monoclinic Cu2STe (#8) | MACE-MPA-0 (machine-learned potential) (remark: doubtful) | G_VRH: 11.90 GPa | Hill-averaged Young's modulus: 33.45 GPa | highest phonon frequency at q = 0 for the cell used in the calculation: 289.3 cm⁻¹ | Poisson's ratio (Hill): 0.406 | polycrystalline longitudinal elastic wave velocity v_l: 3.674 km/s | aggregate shear-wave velocity V_S: 1.460 km/s
orthorhombic O8Si3Ti (#71) | HSE06 | computed minimum direct band gap: 3.587 eV